First-principles data

r2SCAN+rVV10 run on Fm-3m TiN(100) on P21/c Sr2B2O5(001) (remark: this method failed a lab check: work of separation) finished: ideal work of separation (W_sep) = 0.867 J m⁻²